Relaxed structures from a DFT study of IrCl3 adsorbed on Ir(111) precovered with 4.8 C2H5 per nm²

They can include metastable forms and reference structures, such as a clean host or a free molecule. Learned potentials proposed many of the starting structures, and made any amorphous part.

A slab (C10Cl3H25Ir97), relaxed in rev-vdW-DF2 with the first 64 atoms held:
135
Lattice="10.9144 0 0 -5.4572 9.4522 0 0 0 30" pbc="T T F"
Ir 1.364 0.788 6
Ir 4.093 0.788 6
Ir 6.822 0.788 6
Ir 9.55 0.788 6
Ir 0 3.151 6
Ir 2.729 3.151 6
Ir 5.457 3.151 6
Ir 8.186 3.151 6
Ir -1.364 5.514 6
Ir 1.364 5.514 6
Ir 4.093 5.514 6
Ir 6.822 5.514 6
Ir -2.729 7.877 6
Ir 0 7.877 6
Ir 2.729 7.877 6
Ir 5.457 7.877 6
Ir 0 0 8.228
Ir 2.729 0 8.228
Ir 5.457 0 8.228
Ir 8.186 0 8.228
Ir -1.364 2.363 8.228
Ir 1.364 2.363 8.228
Ir 4.093 2.363 8.228
Ir 6.822 2.363 8.228
Ir -2.729 4.726 8.228
Ir 0 4.726 8.228
Ir 2.729 4.726 8.228
Ir 5.457 4.726 8.228
Ir -4.093 7.089 8.228
Ir -1.364 7.089 8.228
Ir 1.364 7.089 8.228
Ir 4.093 7.089 8.228
Ir 0 1.575 10.456
Ir 2.729 1.575 10.456
Ir 5.457 1.575 10.456
Ir 8.186 1.575 10.456
Ir -1.364 3.938 10.456
Ir 1.364 3.938 10.456
Ir 4.093 3.938 10.456
Ir 6.822 3.938 10.456
Ir -2.729 6.301 10.456
Ir 0 6.301 10.456
Ir 2.729 6.301 10.456
Ir 5.457 6.301 10.456
Ir -4.093 8.665 10.456
Ir -1.364 8.665 10.456
Ir 1.364 8.665 10.456
Ir 4.093 8.665 10.456
Ir 1.364 0.788 12.684
Ir 4.093 0.788 12.684
Ir 6.822 0.788 12.684
Ir 9.55 0.788 12.684
Ir 0 3.151 12.684
Ir 2.729 3.151 12.684
Ir 5.457 3.151 12.684
Ir 8.186 3.151 12.684
Ir -1.364 5.514 12.684
Ir 1.364 5.514 12.684
Ir 4.093 5.514 12.684
Ir 6.822 5.514 12.684
Ir -2.729 7.877 12.684
Ir 0 7.877 12.684
Ir 2.729 7.877 12.684
Ir 5.457 7.877 12.684
Ir 6.837 2.346 14.906
Ir 1.375 2.379 14.891
Ir 4.101 2.357 14.901
Ir 9.543 2.357 14.888
Ir -2.728 4.739 14.92
Ir 0.008 4.733 14.887
Ir 2.732 4.723 14.941
Ir 5.463 4.716 14.897
Ir -4.076 7.094 14.907
Ir -1.377 7.089 14.93
Ir 1.37 7.075 14.892
Ir 4.088 7.071 14.907
Ir -5.433 9.443 14.889
Ir -2.723 9.431 14.906
Ir -0.008 9.439 14.924
Ir 2.745 9.438 14.918
Ir 0.012 1.613 17.025
Ir 2.714 1.561 17.03
Ir -1.343 3.935 17.034
Ir 5.469 6.263 17.03
Ir 1.345 8.642 17.041
Ir 5.427 1.549 17.115
Ir 4.076 3.941 17.101
Ir 6.821 3.955 17.109
Ir -0.003 6.297 17.055
Ir 4.114 8.669 17.067
Ir 8.194 1.569 17.169
Ir 1.327 3.933 17.221
Ir -2.741 6.278 17.231
Ir 2.729 6.327 17.227
Ir -4.122 8.677 17.167
Ir -1.371 8.673 17.229
H 4.544 8.624 18.893
C 5.724 8.642 18.984
H 2.063 7.942 19.234
Ir 6.483 2.545 19.262
C 1.407 3.688 19.343
H -2.274 4.749 19.331
C -2.499 5.828 19.32
C 2.3 6.857 19.266
C -1.551 9.011 19.342
Cl 4.49 3.694 19.423
H 5.887 7.637 19.387
H 3.638 0.625 19.451
H 1.832 2.686 19.506
H 1.339 6.36 19.474
Cl 8.427 1.318 19.551
H -1.573 6.35 19.593
H -2.43 8.42 19.622
H 0.248 1.261 19.673
H 2.167 4.407 19.655
H -0.688 3.271 19.858
C 0.519 0.259 20.034
H 0.51 9.272 20.013
H 6.352 5.707 20.054
C 0.165 3.885 20.184
H -0.161 4.934 20.188
H 4.277 6.963 20.236
H 1.582 0.281 20.314
H -0.129 7.626 20.254
C -0.391 8.694 20.261
C 7.341 6.081 20.361
C 3.252 6.628 20.431
H -3.655 7.141 20.642
H 3.31 5.576 20.735
H 10.843 0.057 20.945
H 0.383 3.607 21.233
H 7.606 5.529 21.281
H 2.88 7.196 21.303
H -0.666 8.963 21.298
Cl 6.394 2.64 21.559

A slab (C10Cl3H25Ir97), relaxed in rev-vdW-DF2 with the first 64 atoms held:
135
Lattice="10.9144 0 0 -5.4572 9.4522 0 0 0 30" pbc="T T F"
Ir 1.364 0.788 6
Ir 4.093 0.788 6
Ir 6.822 0.788 6
Ir 9.55 0.788 6
Ir 0 3.151 6
Ir 2.729 3.151 6
Ir 5.457 3.151 6
Ir 8.186 3.151 6
Ir -1.364 5.514 6
Ir 1.364 5.514 6
Ir 4.093 5.514 6
Ir 6.822 5.514 6
Ir -2.729 7.877 6
Ir 0 7.877 6
Ir 2.729 7.877 6
Ir 5.457 7.877 6
Ir 0 0 8.228
Ir 2.729 0 8.228
Ir 5.457 0 8.228
Ir 8.186 0 8.228
Ir -1.364 2.363 8.228
Ir 1.364 2.363 8.228
Ir 4.093 2.363 8.228
Ir 6.822 2.363 8.228
Ir -2.729 4.726 8.228
Ir 0 4.726 8.228
Ir 2.729 4.726 8.228
Ir 5.457 4.726 8.228
Ir -4.093 7.089 8.228
Ir -1.364 7.089 8.228
Ir 1.364 7.089 8.228
Ir 4.093 7.089 8.228
Ir 0 1.575 10.456
Ir 2.729 1.575 10.456
Ir 5.457 1.575 10.456
Ir 8.186 1.575 10.456
Ir -1.364 3.938 10.456
Ir 1.364 3.938 10.456
Ir 4.093 3.938 10.456
Ir 6.822 3.938 10.456
Ir -2.729 6.301 10.456
Ir 0 6.301 10.456
Ir 2.729 6.301 10.456
Ir 5.457 6.301 10.456
Ir -4.093 8.665 10.456
Ir -1.364 8.665 10.456
Ir 1.364 8.665 10.456
Ir 4.093 8.665 10.456
Ir 1.364 0.788 12.684
Ir 4.093 0.788 12.684
Ir 6.822 0.788 12.684
Ir 9.55 0.788 12.684
Ir 0 3.151 12.684
Ir 2.729 3.151 12.684
Ir 5.457 3.151 12.684
Ir 8.186 3.151 12.684
Ir -1.364 5.514 12.684
Ir 1.364 5.514 12.684
Ir 4.093 5.514 12.684
Ir 6.822 5.514 12.684
Ir -2.729 7.877 12.684
Ir 0 7.877 12.684
Ir 2.729 7.877 12.684
Ir 5.457 7.877 12.684
Ir 6.836 2.346 14.906
Ir 1.375 2.38 14.891
Ir 4.101 2.357 14.901
Ir 9.543 2.357 14.888
Ir -2.729 4.739 14.92
Ir 0.008 4.734 14.887
Ir 2.732 4.723 14.94
Ir 5.463 4.717 14.897
Ir -4.076 7.094 14.907
Ir -1.377 7.089 14.93
Ir 1.37 7.075 14.892
Ir 4.088 7.072 14.906
Ir -5.433 9.444 14.889
Ir -2.723 9.431 14.905
Ir -0.008 9.439 14.924
Ir 2.745 9.439 14.918
Ir 0.012 1.613 17.024
Ir 2.714 1.561 17.03
Ir -1.343 3.936 17.034
Ir 5.469 6.263 17.03
Ir 1.345 8.642 17.041
Ir 5.427 1.549 17.115
Ir 4.075 3.941 17.101
Ir 6.821 3.955 17.109
Ir -0.004 6.297 17.055
Ir 4.115 8.67 17.067
Ir 8.194 1.569 17.169
Ir 1.327 3.934 17.221
Ir -2.742 6.278 17.232
Ir 2.73 6.327 17.226
Ir -4.122 8.678 17.166
Ir -1.372 8.672 17.229
H 4.544 8.629 18.892
C 5.725 8.646 18.982
H 2.05 7.945 19.23
Ir 6.482 2.546 19.263
C 1.406 3.693 19.344
H -2.281 4.751 19.334
C -2.507 5.829 19.322
C 2.295 6.861 19.262
C -1.554 9.011 19.343
Cl 4.489 3.694 19.423
H 5.886 7.642 19.387
H 3.636 0.625 19.45
H 1.831 2.692 19.509
H 1.337 6.358 19.469
Cl 8.423 1.315 19.552
H -1.581 6.352 19.597
H -2.433 8.42 19.621
H 0.246 1.266 19.668
H 2.165 4.412 19.657
H -0.69 3.275 19.854
C 0.519 0.266 20.03
H 6.34 5.715 20.048
H 0.506 9.272 20.017
C 0.162 3.89 20.182
H -0.165 4.938 20.185
H 1.582 0.29 20.308
H 4.258 7.019 20.253
H -0.132 7.625 20.255
C -0.395 8.692 20.263
C 7.33 6.083 20.36
C 3.245 6.641 20.43
H -3.663 7.142 20.645
H 3.341 5.585 20.712
H 10.845 0.064 20.943
H 0.377 3.612 21.232
H 7.589 5.526 21.279
H 2.843 7.175 21.311
H -0.672 8.958 21.3
Cl 6.391 2.64 21.559

A slab (C10Cl3H25Ir97), relaxed in rev-vdW-DF2 with the first 64 atoms held:
135
Lattice="10.9144 0 0 -5.4572 9.4522 0 0 0 30" pbc="T T F"
Ir 1.364 0.788 6
Ir 4.093 0.788 6
Ir 6.822 0.788 6
Ir 9.55 0.788 6
Ir 0 3.151 6
Ir 2.729 3.151 6
Ir 5.457 3.151 6
Ir 8.186 3.151 6
Ir -1.364 5.514 6
Ir 1.364 5.514 6
Ir 4.093 5.514 6
Ir 6.822 5.514 6
Ir -2.729 7.877 6
Ir 0 7.877 6
Ir 2.729 7.877 6
Ir 5.457 7.877 6
Ir 0 0 8.228
Ir 2.729 0 8.228
Ir 5.457 0 8.228
Ir 8.186 0 8.228
Ir -1.364 2.363 8.228
Ir 1.364 2.363 8.228
Ir 4.093 2.363 8.228
Ir 6.822 2.363 8.228
Ir -2.729 4.726 8.228
Ir 0 4.726 8.228
Ir 2.729 4.726 8.228
Ir 5.457 4.726 8.228
Ir -4.093 7.089 8.228
Ir -1.364 7.089 8.228
Ir 1.364 7.089 8.228
Ir 4.093 7.089 8.228
Ir 0 1.575 10.456
Ir 2.729 1.575 10.456
Ir 5.457 1.575 10.456
Ir 8.186 1.575 10.456
Ir -1.364 3.938 10.456
Ir 1.364 3.938 10.456
Ir 4.093 3.938 10.456
Ir 6.822 3.938 10.456
Ir -2.729 6.301 10.456
Ir 0 6.301 10.456
Ir 2.729 6.301 10.456
Ir 5.457 6.301 10.456
Ir -4.093 8.665 10.456
Ir -1.364 8.665 10.456
Ir 1.364 8.665 10.456
Ir 4.093 8.665 10.456
Ir 1.364 0.788 12.684
Ir 4.093 0.788 12.684
Ir 6.822 0.788 12.684
Ir 9.55 0.788 12.684
Ir 0 3.151 12.684
Ir 2.729 3.151 12.684
Ir 5.457 3.151 12.684
Ir 8.186 3.151 12.684
Ir -1.364 5.514 12.684
Ir 1.364 5.514 12.684
Ir 4.093 5.514 12.684
Ir 6.822 5.514 12.684
Ir -2.729 7.877 12.684
Ir 0 7.877 12.684
Ir 2.729 7.877 12.684
Ir 5.457 7.877 12.684
Ir 0.012 0.002 14.904
Ir 5.457 0.003 14.945
Ir 4.093 2.342 14.923
Ir -1.352 2.371 14.916
Ir 6.806 2.354 14.889
Ir -2.713 4.72 14.894
Ir 0.004 4.711 14.916
Ir 2.718 4.705 14.906
Ir 5.451 4.73 14.903
Ir -1.354 7.092 14.903
Ir 1.36 7.098 14.904
Ir 4.097 7.077 14.886
Ir 6.818 7.081 14.894
Ir -2.719 9.446 14.91
Ir 2.717 9.446 14.883
Ir 1.369 2.364 14.961
Ir 8.156 1.566 17.025
Ir 6.802 3.966 17.034
Ir -2.737 6.303 17.042
Ir 2.733 6.285 17.036
Ir 4.084 8.655 17.021
Ir -0.047 1.591 17.097
Ir 4.086 3.935 17.064
Ir -0.001 6.278 17.052
Ir -1.322 8.63 17.106
Ir -4.106 8.651 17.117
Ir 2.721 1.559 17.164
Ir 5.471 1.614 17.21
Ir -1.415 3.97 17.217
Ir 1.384 3.982 17.234
Ir 5.45 6.315 17.217
Ir 1.423 8.653 17.206
C -2.118 3.895 19.239
H 7.699 4.086 19.165
Ir 1.913 0.259 19.343
C 5.669 1.86 19.329
C 5.267 6.663 19.318
C 1.648 8.267 19.291
Cl -0.145 1.27 19.439
C 1.487 3.85 19.358
H 1.933 7.21 19.352
H 5.277 7.756 19.44
H 6.686 2.24 19.49
H 2.115 2.967 19.515
H 4.479 3.693 19.536
Cl -1.617 8.498 19.459
H 8.877 2.844 19.556
H 0.466 3.546 19.587
H 4.262 6.317 19.59
H 5.63 0.84 19.726
H 0.629 8.336 19.687
H -3.593 6.393 19.942
H 3.651 8.821 19.913
H 7.943 0.698 20.048
H -1.386 5.84 19.954
C 4.67 2.731 20.057
H 2.9 5.357 20.079
C 2.608 9.063 20.145
H 3.708 2.217 20.177
H 6.283 4.971 20.244
C 6.313 6.068 20.229
C -1.56 4.817 20.315
C 1.903 4.952 20.297
H 1.183 5.78 20.322
H -0.623 4.437 20.734
H 5.043 2.982 21.069
H -2.276 4.879 21.153
H 2.445 8.809 21.21
H 1.951 4.534 21.321
H 6.143 6.426 21.262
Cl 1.77 0.068 21.634

A slab (C10Cl3H25Ir97), relaxed in rev-vdW-DF2 with the first 64 atoms held:
135
Lattice="10.9144 0 0 -5.4572 9.4522 0 0 0 30" pbc="T T F"
Ir 1.364 0.788 6
Ir 4.093 0.788 6
Ir 6.822 0.788 6
Ir 9.55 0.788 6
Ir 0 3.151 6
Ir 2.729 3.151 6
Ir 5.457 3.151 6
Ir 8.186 3.151 6
Ir -1.364 5.514 6
Ir 1.364 5.514 6
Ir 4.093 5.514 6
Ir 6.822 5.514 6
Ir -2.729 7.877 6
Ir 0 7.877 6
Ir 2.729 7.877 6
Ir 5.457 7.877 6
Ir 0 0 8.228
Ir 2.729 0 8.228
Ir 5.457 0 8.228
Ir 8.186 0 8.228
Ir -1.364 2.363 8.228
Ir 1.364 2.363 8.228
Ir 4.093 2.363 8.228
Ir 6.822 2.363 8.228
Ir -2.729 4.726 8.228
Ir 0 4.726 8.228
Ir 2.729 4.726 8.228
Ir 5.457 4.726 8.228
Ir -4.093 7.089 8.228
Ir -1.364 7.089 8.228
Ir 1.364 7.089 8.228
Ir 4.093 7.089 8.228
Ir 0 1.575 10.456
Ir 2.729 1.575 10.456
Ir 5.457 1.575 10.456
Ir 8.186 1.575 10.456
Ir -1.364 3.938 10.456
Ir 1.364 3.938 10.456
Ir 4.093 3.938 10.456
Ir 6.822 3.938 10.456
Ir -2.729 6.301 10.456
Ir 0 6.301 10.456
Ir 2.729 6.301 10.456
Ir 5.457 6.301 10.456
Ir -4.093 8.665 10.456
Ir -1.364 8.665 10.456
Ir 1.364 8.665 10.456
Ir 4.093 8.665 10.456
Ir 1.364 0.788 12.684
Ir 4.093 0.788 12.684
Ir 6.822 0.788 12.684
Ir 9.55 0.788 12.684
Ir 0 3.151 12.684
Ir 2.729 3.151 12.684
Ir 5.457 3.151 12.684
Ir 8.186 3.151 12.684
Ir -1.364 5.514 12.684
Ir 1.364 5.514 12.684
Ir 4.093 5.514 12.684
Ir 6.822 5.514 12.684
Ir -2.729 7.877 12.684
Ir 0 7.877 12.684
Ir 2.729 7.877 12.684
Ir 5.457 7.877 12.684
Ir 2.734 0.008 14.91
Ir 5.47 0 14.91
Ir 9.534 2.349 14.89
Ir 1.368 2.368 14.919
Ir 4.112 2.35 14.929
Ir 6.83 2.354 14.944
Ir -0.003 4.712 14.895
Ir 2.733 4.704 14.92
Ir 5.475 4.714 14.885
Ir 8.171 4.723 14.921
Ir -4.077 7.083 14.876
Ir -1.37 7.083 14.896
Ir 1.369 7.096 14.882
Ir 4.099 7.102 14.898
Ir 5.447 9.448 14.9
Ir 2.733 9.449 14.951
Ir -1.384 3.929 17.043
Ir -0.001 6.296 17.022
Ir 2.742 6.292 17.035
Ir 5.478 6.328 17.008
Ir -4.086 8.653 17.041
Ir -0.023 1.576 17.055
Ir 2.679 1.605 17.103
Ir 4.092 3.962 17.067
Ir 1.4 8.62 17.096
Ir -1.403 8.665 17.139
Ir 5.444 1.535 17.159
Ir 8.211 1.583 17.187
Ir 6.79 3.934 17.21
Ir 1.324 3.988 17.231
Ir -2.71 6.311 17.206
Ir 4.16 8.652 17.267
H 4.582 4.066 18.903
C 5.725 4.319 19.017
H 5.712 5.425 19.125
Ir 4.695 0.314 19.349
C 8.217 1.641 19.302
C 1.123 4.354 19.334
C -2.332 6.244 19.316
H 4.792 7.15 19.368
C 4.375 8.17 19.354
Cl 1.016 8.321 19.436
Cl 2.808 1.631 19.485
H -1.738 3.583 19.541
H 0.189 4.919 19.474
H 2.615 5.953 19.501
H -1.265 6.486 19.453
H 8.356 0.61 19.632
H 7.197 1.917 19.575
H -2.47 5.195 19.598
H -0.649 2.207 19.725
H 3.345 8.071 19.721
H 0.957 3.361 19.775
C 9.242 2.552 19.93
H -3.085 8.188 19.935
H -4.811 9.438 19.858
C 2.252 5.064 20.055
H 3.112 4.402 20.224
H 6.685 6.849 20.19
C -3.169 7.128 20.208
C 5.18 9.044 20.304
C 6.011 3.756 20.405
H 5.763 2.69 20.495
H 10.055 0.436 20.68
H 7.063 3.906 20.684
H 9.118 2.606 21.03
H 1.907 5.427 21.041
H 5.393 4.297 21.144
H 5.474 8.449 21.186
H -2.818 7.04 21.254
Cl 4.677 0.258 21.652

A slab (C10Cl3H25Ir97), relaxed in rev-vdW-DF2 with the first 64 atoms held:
135
Lattice="10.9144 0 0 -5.4572 9.4522 0 0 0 30" pbc="T T F"
Ir 1.364 0.788 6
Ir 4.093 0.788 6
Ir 6.822 0.788 6
Ir 9.55 0.788 6
Ir 0 3.151 6
Ir 2.729 3.151 6
Ir 5.457 3.151 6
Ir 8.186 3.151 6
Ir -1.364 5.514 6
Ir 1.364 5.514 6
Ir 4.093 5.514 6
Ir 6.822 5.514 6
Ir -2.729 7.877 6
Ir 0 7.877 6
Ir 2.729 7.877 6
Ir 5.457 7.877 6
Ir 0 0 8.228
Ir 2.729 0 8.228
Ir 5.457 0 8.228
Ir 8.186 0 8.228
Ir -1.364 2.363 8.228
Ir 1.364 2.363 8.228
Ir 4.093 2.363 8.228
Ir 6.822 2.363 8.228
Ir -2.729 4.726 8.228
Ir 0 4.726 8.228
Ir 2.729 4.726 8.228
Ir 5.457 4.726 8.228
Ir -4.093 7.089 8.228
Ir -1.364 7.089 8.228
Ir 1.364 7.089 8.228
Ir 4.093 7.089 8.228
Ir 0 1.575 10.456
Ir 2.729 1.575 10.456
Ir 5.457 1.575 10.456
Ir 8.186 1.575 10.456
Ir -1.364 3.938 10.456
Ir 1.364 3.938 10.456
Ir 4.093 3.938 10.456
Ir 6.822 3.938 10.456
Ir -2.729 6.301 10.456
Ir 0 6.301 10.456
Ir 2.729 6.301 10.456
Ir 5.457 6.301 10.456
Ir -4.093 8.665 10.456
Ir -1.364 8.665 10.456
Ir 1.364 8.665 10.456
Ir 4.093 8.665 10.456
Ir 1.364 0.788 12.684
Ir 4.093 0.788 12.684
Ir 6.822 0.788 12.684
Ir 9.55 0.788 12.684
Ir 0 3.151 12.684
Ir 2.729 3.151 12.684
Ir 5.457 3.151 12.684
Ir 8.186 3.151 12.684
Ir -1.364 5.514 12.684
Ir 1.364 5.514 12.684
Ir 4.093 5.514 12.684
Ir 6.822 5.514 12.684
Ir -2.729 7.877 12.684
Ir 0 7.877 12.684
Ir 2.729 7.877 12.684
Ir 5.457 7.877 12.684
Ir 0.011 0.002 14.909
Ir 5.465 0.005 14.944
Ir 4.099 2.346 14.922
Ir -1.349 2.365 14.917
Ir 6.811 2.352 14.89
Ir -2.714 4.717 14.893
Ir 0.007 4.713 14.911
Ir 2.717 4.71 14.902
Ir 5.453 4.732 14.908
Ir -4.087 7.08 14.893
Ir -1.346 7.095 14.9
Ir 1.371 7.1 14.901
Ir 4.108 7.081 14.891
Ir -2.716 9.446 14.904
Ir 2.724 9.448 14.895
Ir 1.371 2.365 14.954
Ir 8.157 1.583 17.047
Ir 6.833 3.947 17.043
Ir -2.728 6.293 17.034
Ir 0.033 6.284 17.042
Ir 2.754 6.305 17.042
Ir 4.099 8.648 17.04
Ir 2.721 1.535 17.125
Ir -0.043 1.596 17.107
Ir 4.108 3.96 17.052
Ir -1.313 8.624 17.101
Ir -4.099 8.659 17.112
Ir 5.481 1.624 17.22
Ir -1.378 3.985 17.186
Ir 1.409 3.969 17.233
Ir 5.467 6.31 17.247
Ir 1.425 8.653 17.209
H 3.267 4.127 19.13
C 2.187 3.841 19.233
Ir 1.92 0.292 19.34
C 5.333 1.889 19.338
C -1.467 4.106 19.293
C 1.625 8.333 19.303
C 5.672 6.507 19.371
H 1.682 7.243 19.446
Cl -1.613 8.552 19.436
Cl -0.083 1.391 19.465
H 4.282 2.138 19.537
H 2.214 2.762 19.46
H 6.362 3.826 19.503
H 5.875 7.578 19.535
H 8.63 3.442 19.586
H -0.533 3.644 19.605
H -2.476 6.022 19.561
H 6.596 5.976 19.636
H 3.757 8.679 19.576
H 5.494 0.885 19.74
H -0.718 6.082 19.749
H 0.677 8.655 19.747
H 8.201 0.645 19.897
C -1.604 5.457 19.935
H 3.565 6.396 19.932
C 6.257 2.86 20.038
C 2.785 9.003 19.994
H 7.261 2.435 20.158
H 1.357 5.621 20.25
C 4.549 6.049 20.273
C 1.621 4.574 20.439
H 4.513 4.956 20.364
H 0.736 4.062 20.838
H -1.728 5.368 21.033
H 5.877 3.094 21.05
H 2.802 8.755 21.073
H 2.373 4.562 21.247
H 4.71 6.459 21.288
Cl 1.854 0.184 21.644

A slab (C10Cl3H25Ir97, net moment 1.7 μB), relaxed in rev-vdW-DF2 with the first 64 atoms held:
135
Lattice="10.9144 0 0 -5.4572 9.4522 0 0 0 35" pbc="T T F"
Ir 1.364 0.788 6
Ir 4.093 0.788 6
Ir 6.822 0.788 6
Ir 9.55 0.788 6
Ir 0 3.151 6
Ir 2.729 3.151 6
Ir 5.457 3.151 6
Ir 8.186 3.151 6
Ir -1.364 5.514 6
Ir 1.364 5.514 6
Ir 4.093 5.514 6
Ir 6.822 5.514 6
Ir -2.729 7.877 6
Ir 0 7.877 6
Ir 2.729 7.877 6
Ir 5.457 7.877 6
Ir 0 0 8.228
Ir 2.729 0 8.228
Ir 5.457 0 8.228
Ir 8.186 0 8.228
Ir -1.364 2.363 8.228
Ir 1.364 2.363 8.228
Ir 4.093 2.363 8.228
Ir 6.822 2.363 8.228
Ir -2.729 4.726 8.228
Ir 0 4.726 8.228
Ir 2.729 4.726 8.228
Ir 5.457 4.726 8.228
Ir -4.093 7.089 8.228
Ir -1.364 7.089 8.228
Ir 1.364 7.089 8.228
Ir 4.093 7.089 8.228
Ir 0 1.575 10.456
Ir 2.729 1.575 10.456
Ir 5.457 1.575 10.456
Ir 8.186 1.575 10.456
Ir -1.364 3.938 10.456
Ir 1.364 3.938 10.456
Ir 4.093 3.938 10.456
Ir 6.822 3.938 10.456
Ir -2.729 6.301 10.456
Ir 0 6.301 10.456
Ir 2.729 6.301 10.456
Ir 5.457 6.301 10.456
Ir -4.093 8.665 10.456
Ir -1.364 8.665 10.456
Ir 1.364 8.665 10.456
Ir 4.093 8.665 10.456
Ir 1.364 0.788 12.684
Ir 4.093 0.788 12.684
Ir 6.822 0.788 12.684
Ir 9.55 0.788 12.684
Ir 0 3.151 12.684
Ir 2.729 3.151 12.684
Ir 5.457 3.151 12.684
Ir 8.186 3.151 12.684
Ir -1.364 5.514 12.684
Ir 1.364 5.514 12.684
Ir 4.093 5.514 12.684
Ir 6.822 5.514 12.684
Ir -2.729 7.877 12.684
Ir 0 7.877 12.684
Ir 2.729 7.877 12.684
Ir 5.457 7.877 12.684
Ir 5.469 0.011 14.905
Ir 8.194 0.013 14.906
Ir 6.822 2.345 14.92
Ir 9.543 2.348 14.907
Ir 1.372 2.378 14.915
Ir 4.105 2.358 14.918
Ir 0.021 4.718 14.903
Ir 2.722 4.726 14.929
Ir 5.452 4.721 14.893
Ir 8.187 4.717 14.895
Ir -4.091 7.103 14.9
Ir -1.351 7.092 14.894
Ir 1.386 7.086 14.908
Ir 4.081 7.082 14.908
Ir -5.442 9.444 14.898
Ir -2.732 9.45 14.904
Ir 0.023 1.555 17.049
Ir -1.372 3.946 17.045
Ir -1.338 8.654 17.049
Ir 2.723 1.577 17.056
Ir 4.098 3.948 17.072
Ir 6.826 3.947 17.059
Ir -2.704 6.283 17.068
Ir 0.004 6.314 17.067
Ir 5.473 6.288 17.053
Ir 1.375 8.673 17.064
Ir 4.117 8.658 17.053
Ir 5.439 1.584 17.219
Ir 8.226 1.566 17.229
Ir 1.343 3.927 17.232
Ir 2.741 6.322 17.223
Ir -4.061 8.635 17.225
C 5.121 1.641 19.329
C 8.454 1.667 19.343
C 0.879 3.884 19.326
C 2.936 6.525 19.346
C -3.765 8.5 19.336
H -0.174 3.565 19.425
H -0.322 1.3 19.548
H 4.072 1.355 19.509
H -2.83 6.516 19.466
H 3.937 6.94 19.542
H 8.504 2.738 19.595
H 4.737 3.766 19.641
H 1.851 8.403 19.614
H -2.852 9.072 19.564
H 5.736 0.825 19.739
H 0.905 4.932 19.65
H 2.937 5.499 19.74
H 7.517 1.275 19.755
H 6.439 3.324 19.844
H 6.333 6.518 19.807
H -4.614 9.039 19.775
H 4.127 9.303 19.766
H 1.783 1.971 19.88
H 0.864 6.961 19.931
C -3.657 7.108 19.926
C 9.627 0.939 19.954
C 5.41 2.967 20.007
C 1.88 7.376 20.031
C 1.766 3.023 20.206
H 2.802 3.384 20.224
H 9.654 1.097 21.05
H -3.427 7.159 21.006
H 5.259 2.889 21.1
H 2.102 7.471 21.111
H 1.391 3.043 21.246
Cl -2.376 4.285 22.084
Cl 5.545 5.378 22.827
Ir 7.361 4.741 23.898
Cl 7.809 4.615 26.027
